DFT results

Formula & Space group & Case & Functional & Remark & Result \\
\hline
CoPtGe₄ & No. 166 & gallium replacing platinum, 1 in 4 & HSE06 & doubtful: it includes the strain energy of another functional's geometry & substitutional energy 2.24 eV \\
Sn₄Ge₂STe₅ & No. 156 & antimony replacing tellurium (site 5 of 5), 1 in 20 & r2SCAN+rVV10 & - & substitutional energy 0.45 eV \\
(11-20) CoCu₃Al₆ surface & No. 156 & 4.1 Å film & PBEsol & - & N(E) within ~0.2 eV of EF 0.571 states/eV per atom \\
SbS & No. 164 & - & r2SCAN+D3(BJ) & - & a 3.951 Å; c 22.60 Å \\
Y₄HfZrO₁₀ & No. 2 & nitrogen replacing oxygen (site 4 of 5), 1 in 20 & PBEsol & - & net magnetic moment of the simulation cell (spin only) 1 Bohr magnetons; maximum local spin moment 0.657 Bohr magnetons \\
Mn₂ZnGa₉ & No. 1 & middle pair & HSE06 & doubtful: it includes the strain energy of another functional's geometry & pair interaction energy (negative = attractive) 0.001 eV \\
(100) TlInSe surface & No. 12 & 21.6 Å film & LDA & doubtful: it includes the strain energy of another functional's geometry & surface energy 0.35 J/m² \\
Ge3Si5 & P-4m2 & neutral H interstitial, 32-atom cell & PBEsol & - & calculated widest gap in the density of states around EF 0.272 eV; calculated E_gap (HOMO-LUMO) 0.000 eV \\
TiMoGe4 & F222 & - & HSEsol & - & N(E) within ~0.2 eV of EF 0.296 states/eV per atom \\
Sr₂PtCd₃Al₄ & No. 115 & - & PBEsol & doubtful & N(E) within ~0.4 eV of EF 0.444 states/eV per atom \\
Ba₂NiBiO₆ & No. 225 & germanium replacing nickel, 1 in 4 & OFR2 & doubtful: it includes the strain energy of another functional's geometry & substitutional energy -2.66 eV \\
(110) ZrTi₂Fe₃ surface & No. 123 & 8.4 Å film & PBEsol & - & net magnetization 0.19 Bohr magnetons per atom \\
TiNiSi & No. 189 & germanium replacing silicon (next to 3 Ni and 6 Ti), 1 in 9 & BEEF-vdW & - & substitutional energy 0.50 eV \\
MgZnSnO₄ & No. 8 & - & HSE06 & - & calculated widest gap in the density of states around EF 2.012 eV; calculated E_gap (HOMO-LUMO) 2.012 eV \\
(11-20) Ca₂BiS surface & No. 166 & 8.0 Å film & r2SCAN & - & calculated energy band gap 0.00 eV \\
(100) IrRh₂Zn surface & No. 119 & 5.7 Å film & r2SCAN+SOC & - & N(E) within ~0.2 eV of EF 1.094 states/eV per atom \\
PdIn2 & Fddd & (010) surface, 12.3 Å film & PBEsol & - & work function φ 4.12 eV \\
ZrTaW2C4 & P21/m & (010) surface, 7.8 Å film & PBEsol & - & work function φ 4.15 eV \\
(11-20) CaYPt₄Sn₂ surface & No. 187 & 9.0 Å film & HSE06 & - & work function φ 4.05 eV \\
scheelite-type LuVO4 & I41/a & Ge substituting for O, 1 in 16 & SCAN & doubtful: differences from other cells or methods may come from unequal k-meshes, smearings or other settings & maximum local spin moment 1.735 Bohr magnetons \\
GaAl₂PSb₂ & No. 156 & indium replacing aluminum (next to 4 Sb), 1 in 18 & r2SCAN+SOC & doubtful: it includes the strain energy of another functional's geometry & substitutional energy 0.31 eV \\
ScPt2Ag & I4/mmm & Cd substituting for Ag, 1 in 8 & vdW-DF-C09 & - & N(E) within ~0.4 eV of EF 0.354 states/eV per atom \\
Ge₂ZrF₈ & No. 12 & two-dimensional (2D) nanosheet, 1 layer & HSE06 & doubtful: it includes the strain energy of another functional's geometry & formation energy per atom -2.89 eV per atom \\
(100) Mg₆AgAl surface & No. 139 & 4.5 Å film & SG4 & doubtful: it includes the strain energy of another functional's geometry & surface energy 0.87 J/m² \\